DFT results

Calculations on Br$_4$Fr$_2$IP in #107 with r2SCAN+SOC yield a volume of 43 Å3/atom.

Calculations on Hg$_5$SeTe$_4$ in #82 with r²SCAN yield a lowest optical phonon frequency at Γ (imaginary shown as negative) of 19.94 cm-1, an average lattice thermal conductivity at 300 K of 0.718 W/m-K, a κ$_L$ (⊥ c, 300 K) of 0.717 W/m-K and a κ$_l$,avg (300 K, no isotope scattering) of 0.718 W/m-K. As measured, HgTe0.8Se0.2 (alloy, zincblende, F-43m) has a thermal conductivity of 0.66 W/(m K) (polycrystal, 293 K, lattice part).

With LDA, we obtain for S$_2$Se$_2$SnW in #164 an E$_{form}$ of -0.4 eV/atom.

Calculations on ordered ZrS0.5Se0.5Te in P3m1, no. 156 with HSE06+D3(BJ) yield a volume of 25 Å3/atom.

Calculations on Cr$_2$NTa in #65 with r2SCAN+rVV10 yield a density of states within about 0.2 eV of the Fermi energy of 0.667 states/eV per atom and a mean Fermi velocity ⟨v$_F$⟩ of 3.331 10⁵ m/s.

With r2SCAN+SOC, we obtain for Ge$_2$Rh$_4$Zn in #123 a calculated electronic band gap of 0.0 eV.

Calculations on Ag2Zn2AlInSe6 in P1 with TASK (remark: doubtful) yield a hole effective mass m$_h$* harmonically averaged over directions of 0.951 m_e.

Calculations on Mo$_5$Pt$_3$ in #65 with optB88-vdW yield a volume of 16 Å3/atom.